Computed values

Compound; Symmetry; Theory; Remark; Result
MgTi4Ni5; P4/mmm; r2SCAN; -; "average Mg Bader charge 1.54 e; average Ti Bader charge 1.35 e; average Ni Bader charge -1.39 e"
La2PtAgZn; P21/m, monoclinic; r2SCAN; metallic, and in good metals electrons carry most of the heat; "B/G ratio 3.76; compressional wave velocity 2.91 km s⁻¹; transverse wave speed cT 1.29 km s⁻¹; mean acoustic wave velocity 1.46 km s⁻¹; θ_Debye 148 K; κL,min 0.36 W m⁻¹ K⁻¹"